First-principles data

- monoclinic In1 Na2 Pd1 Pt1 [Cc]: r2SCAN+rVV10 mean atomic volume 21.6 Å^3/atom
- Fe14CoAl [Cmmm]: DFT-r2SCAN bulk modulus 173 GPa
- monoclinic Hf1 Ni2 Ti2 [C2/m], (1 1 2) surface plane, no spin: DFT-r2SCAN E<sub>vac</sub> − E<sub>F</sub> 4.02 eV
- NaO2 [Pnnm]: DFT-r2SCAN heat of formation -0.86 eV per atom [observed: NaO2 (Fm-3m): formation enthalpy = -260.2 kJ/mol (298 K)]
- orthorhombic Rb<sub>2</sub>CrO<sub>4</sub> (rubidium chromate) [Pnma]: r2SCAN+U net magnetization 0.00 Bohr magnetons per atom
- rhombohedral As2 K1 Ta1 [R-3m]: DFT-r2SCAN net magnetization 0.00 Bohr magnetons per atom
- orthorhombic O5 Sc2 Ti1 [Pnma]: DFT-HSE06 mean atomic volume 11.1 Å^3/atom
- tetragonal MnFeAs [P4/nmm]: DFT-r2SCAN shear modulus G 52 GPa, modulus of elasticity 132 GPa
- PbGe7O16 [P1]: DFT-r2SCAN bulk modulus 17 GPa
- orthorhombic Au1 N1 Ti2 [Cmcm]: revTPSS crystallographic density D<sub>x</sub> 9.71 g/cm^3, density of states at the Fermi level 0.38 per eV per atom
- triclinic Al1 Cd6 Cu11 Ge5 Sr1 Te24 [P1]: DFT-r2SCAN heat of formation -0.28 eV per atom
- orthorhombic B22 Si4 Ti13 [Pmmm]: DFT-PBEsol shear modulus G 224 GPa, modulus of elasticity 510 GPa
- cubic Cu6 O8 Sr5 [Im-3m]: the study of doping limits (r2SCAN, against HSE06's band edges) n-type doping limit below the conduction band minimum 1.58 eV
- PtZr8As4Te8 [R-3m]: DFT-r2SCAN heat of formation -1.10 eV per atom
- tetragonal Al2 Si1 Ti1 [I-4m2]: DFT-r2SCAN crystallographic density D<sub>x</sub> 3.69 g/cm^3, decomposition energy (negative if stable) 17 meV atom⁻¹, E<sub>coh</sub> 4.55 eV per atom, density of states at the Fermi level 0.22 per eV per atom
- trigonal Ag7 Se8 Sr4 [P3m1]: DFT-r2SCAN mean atomic volume 25.8 Å^3/atom
- monoclinic Au2 Mo3 Ta1 [P2<sub>1</sub>/m]: DFT-r2SCAN net magnetization 0.00 Bohr magnetons per atom
- orthorhombic Cd1 Cs4 Hg8 Pb1 S16 Tl2 [F222]: DFT-r2SCAN mean atomic volume 31.5 Å^3/atom
- trigonal C1 F2 N2 Sr2 [P-3m1]: r2SCAN+rVV10 net magnetization 0.00 Bohr magnetons per atom
- monoclinic Ba2 Ca3 N6 Si2 [C2/m]: DFT-r2SCAN theoretical bandgap energy 2.46 eV
- BaNiC2 [P4/nmm]: DFT-PBEsol net magnetization 0.00 Bohr magnetons per atom
- triclinic As3 In1 O6 [P-1]: DFT-r2SCAN net magnetization 0.00 Bohr magnetons per atom
- tetragonal B1 Mn8 Pt7 [I4/mmm]: DFT-r2SCAN net magnetization 0.00 Bohr magnetons per atom
- rhombohedral Au1 In1 O2 [R-3m]: DFT-HSE06 theoretical smallest direct gap 2.52 eV, theoretical E<sub>g</sub>^SOC 0.96 eV
- monoclinic Ca1 Ni1 O7 P2 [P2<sub>1</sub>/c]: r2SCAN+U (remark: the magnetic order is undecided) largest atomic magnetic moment 1.70 μB, magnetization 0.09 T, energy by which FM order is favored over the best competing order 0.0 meV per magnetic atom
- rhombohedral Au2 N3 Ta2 Ti2 [R-3m], (0001) surface plane: DFT-r2SCAN E<sub>vac</sub> − E<sub>F</sub> 4.34 eV
- tetragonal Al1 B1 La2 N4 [I-4]: DFT-HSE06 theoretical bandgap energy 2.43 eV
- monoclinic Bi2 Na1 O8 Ti2 Tl1 [P2<sub>1</sub>]: r2SCAN+rVV10 theoretical bandgap energy 2.34 eV
- orthorhombic Si6 Ta1 W2 [C222]: r2SCAN+rVV10 mean atomic volume 13.6 Å^3/atom
- Ti8CrB18 [P6/mmm]: DFT-r2SCAN bulk modulus 254 GPa
- Sr5Zr3F22 [P21212]: DFT-r2SCAN crystallographic density D<sub>x</sub> 4.63 g/cm^3, decomposition energy (negative if stable) -9 meV atom⁻¹, E<sub>coh</sub> 5.70 eV per atom
- orthorhombic HfGe<sub>2</sub> (hafnium digermanide) [Amm2]: DFT-r2SCAN heat of formation -0.42 eV per atom